## rhombohedral Cs2Th(BO3)2 (R-3m)
r²SCAN results
mean Cs Bader volume: 32.6 Å³
mean Th Bader volume: 18.3 Å³
mean B Bader volume: 1.8 Å³
mean O Bader volume: 17.3 Å³

## monoclinic K3PaGe2Te6 (C2/m)
r2SCAN+rVV10 results
Vzz(Pa): 13.6 ×10²¹ V/m²
EFG asymmetry (Pa): 0.01
Vzz(Ge): -1.57 ×10²¹ V/m²
EFG asymmetry (Ge): 0.00
magnitude of the Ge quadrupole coupling constant: 7.44 MHz
highest Ge NQR frequency: 1.24 MHz

## tetragonal K2Li2TiSe4 (I-42m)
r2SCAN+rVV10 results
electron band mass: 2.40 mₑ

## Cs2ReO2S2 (C2/c)
r2SCAN+rVV10 results
total magnetic moment per atom: 0.00 μB per atom